Calculated properties

Calculations on Zn2Yb [Imma] with r²SCAN yield a density of 8.58 g cm⁻³, a signed distance to the hull of all other phases (positive above) of -43 meV per atom, a cohesive energy of 2.04 eV atom⁻¹ and a D(E_F) of 0.85 per eV per atom.
Calculations on CuRhSr [Imma] with r²SCAN yield an atomic volume of 18.5 Å^3/atom.
Calculations on Ta2As4O15 [P21] with an optimally tuned hybrid with spin-orbit coupling yield a calculated band gap E_g of 6.54 eV.
With r²SCAN, we obtain for the (111) Tc2WHf surface [Fm-3m] a specific surface energy of 3.26 J/m^2.